Computed values

At the r2SCAN-L level, monoclinic cobalt aluminum silicide Co4Al5Si (space group C2/m) shows a calculated band gap of 0.00 eV.
At the HISS+SOC level, the (001) tetragonal tantalum niobium carbide Ta4NbC4 surface (space group I4/m) (4.4 Å thick film) shows a calculated band gap of 0.00 eV.
At the DFT (LDA) level, a (100)-oriented film of strontium sulfide SrS3 (slab thickness of about 13 Å) shows a calculated band gap of 1.23 eV.
At the r2SCAN+D3(BJ)+SOC level, the (110) cubic Mg-Ti-Ir-Ga compound MgTiIrGa surface (space group F-43m) (15.3 Å thick film) shows a calculated band gap of 0.00 eV.
At the DFT-HSE06 level, Rh3BSn (space group I4/mcm) shows a calculated band gap of 0.00 eV.
At the r2SCAN+SOC level, the (11-20) rhombohedral Ba-Ni-Ga compound BaNiGa2 surface (space group R-3m) (10.4 Å thick film) shows a calculated band gap of 0.00 eV.
According to DFT-HSE06, monoclinic Rh-Ru-Ni compound RhRu3Ni2 (space group Pm) has a calculated band gap of 0.00 eV.
At the r2SCAN+rVV10 level, MgTi2Ga2 (space group P4/mbm) shows a calculated band gap of 0.00 eV.
According to DFT-r2SCAN, PbSn5Se5S (space group Cm) has a calculated band gap of 0.28 eV.
At the HSEsol level, the (10-10) hexagonal Zr-V-Pt compound Zr2V3Pt surface (space group P6_3/mmc) (13.2 Å thick film) shows a calculated band gap of 0.00 eV.
At the HSEsol level, the (110) monoclinic rubidium copper hafnium telluride Rb2Cu2HfTe4 surface (space group C2/m) (11.9 Å thick film) shows a calculated band gap of 1.22 eV.
According to HISS, the (11-20) rhombohedral ordered K2.5Li0.5Sb surface (space group R-3m) (11.9 Å thick film) has a calculated band gap of 0.89 eV.